DFT results

As measured, Cu2Se (phase not stated) has a formation enthalpy of -14.5 kcal/mol.
Task: estimate the r2SCAN+rVV10 result for Cu2Se (P-1).
Answer: enthalpy of formation -0.11 eV/atom

Q: What does r2SCAN give for Cu2AgP6 (copper silver phosphide) (P21/c, monoclinic)?
A: The shear elastic modulus is 45.7 GPa and the Young modulus is 116 GPa.

When MgO (Fm-3m) is measured, the band gap is 7.8 eV (magnesia).
Task: estimate the DD-r2SCANH result for magnesium monoxide (Fm-3m, cubic).
Answer: calculated electronic band gap 8.70 eV

Task: estimate the r2SCAN result for Cs2NaNi3RhTe6 (R-3m, rhombohedral).
Answer: shear elastic modulus 17 GPa and Young modulus 44 GPa

Task: estimate the perturbation theory (r2SCAN) result for CuAuAs2Te2 (Cc, monoclinic) (temperature: 600, bands: hse06, carriers: electrons, doping: 19).
Answer: electronic dielectric constant supplied to AMSET 28.1

Task: estimate the r2SCAN result for BeB2S4 (I-42m, tetragonal).
Answer: bulk elastic modulus 101 GPa

In the lab, SnO2 (Pnma) shows a bulk modulus of 417 GPa (PbCl2 type).
Task: estimate the r2SCAN result for SnO2 (Pnma).
Answer: bulk elastic modulus 78 GPa

Task: estimate the r2SCAN result for a (001) slab of TiMo2C2 (titanium molybdenum carbide) (Cmcm, orthorhombic).
Answer: E_surf 2.20 J/m²